With ωB97X-D3(BJ), we obtain for gaseous SiF3(OtBu)⁻ (doublet, in loosely held pieces, anion of: (tert-butoxy)trifluorosilane) a minimum internuclear distance r_min(Si–F) of 1.625 Å and an interatomic distance d(Si-O) of 1.537 Å.
Calculations on gaseous SiF3(hfac)⁺ (doublet, rearranged, cation of: trifluoro(hexafluoroacetylacetonato)silane) with ωB97X-D3(BJ) yield a minimum internuclear distance r_min(Si–F) of 1.547 Å and a minimum internuclear distance r_min(Si–O) of 1.735 Å.
Calculations on gaseous SiF3(OiPr)⁺ (doublet, cation of: trifluoro(isopropoxy)silane) with ωB97X-D3(BJ) yield a shortest centre–ligand Si–F bond distance of 1.548 Å, a longest center-to-ligand Si–F distance of 1.562 Å, an interatomic distance d(Si-O) of 1.693 Å, a smallest F–Si–F valence angle of 112 degrees, a maximum F-Si-F angle of 113 degrees and a smallest F–Si–O valence angle of 105 degrees.